First-principles data

a-InGaZnO$_{4}$, O atom (bonded to 1 In, 1 Ga and 1 Zn; 2.82 Å from the defect) at an O vacancy (charge +2; the missing O was bonded to 2 In and 1 Ga; nearest metals In at 2.3 Å, In at 2.5 Å, Ga at 3.0 Å, In at 3.2 Å and Ga at 3.4 Å) by HSE06 on r²SCAN geometries (remark: such values missed their lab check; a learned potential made the glass) => quadrupole coupling C_Q of ¹⁷O 5.51 MHz